DFT results

At the hybrid DFT (HSE06) level, the P_{O} defect (site 1 of 4) in GeO4Sr2 (space group P2_1/c, No. 14) (1 in 16) shows a mean dopant–nearest-neighbour distance of 2.217 Å and a per-atom volume change ΔV/V0 of 6.057 %.

According to DFT (PBEsol), wurtzite AsGa (space group P6_3mc, No. 186) has a B0 of 69 GPa. In experiments on AsGa (phase not stated), the bulk modulus is 75.5 GPa (298 K, cubic, from single-crystal elastic constants).

At the DFT (r2SCAN) level, the niobium boride NbB4 (space group C2/m, No. 12) shows a near-Fermi-level density of states (DOS, window half-width ≈ 0.4 eV) of 0.285 states/eV per atom, a Voigt–Reuss–Hill shear modulus of 197.4 GPa, a Hill-averaged Young's modulus of 468.6 GPa, a Poisson's ratio νH in the Hill approximation of 0.187, a vL (polycrystal) of 10.17 km/s and a transverse elastic wave velocity in the polycrystal of 6.309 km/s.

At the vdW-DF-cx level, Br4Cd2Cl4K3Rb (space group Amm2, No. 38) (remark: doubtful: it includes the strain energy of another functional's geometry) shows a formation energy referenced to the I4/mmm phases of Rb2CdCl2Br2 and K2CdCl2Br2 of 0.642 meV/atom.

According to DFT (PBEsol), the neutral Ni_{Al} defect in Ni-Cu-Al compound Ni3Cu2Al (space group P-3, No. 147) (36-atom cell, from the pure elements) has a defect formation enthalpy ΔHf of 1.9 eV.

According to hybrid DFT (HSE06), the Na_{Sr} defect in IN2Sr2 (space group P-1, No. 2) (1 in 12) has a near-Fermi-level density of states (DOS, window half-width ≈ 0.4 eV) of 0.265 states/eV per atom.

At the DFT (r2SCAN) level, the platinum bismuth selenide Pt3Bi2Se2 (space group I2_13, No. 199) shows a near-Fermi-level density of states (DOS, window half-width ≈ 0.4 eV) of 0.241 states/eV per atom.

According to DFT (PBEsol), the neutral Va_{Sr} defect in strontium calcium yttrium selenide SrCa2YSe4 (space group P2/m, No. 10) (32-atom cell, from the pure elements) has a defect formation enthalpy ΔHf of 2.1 eV.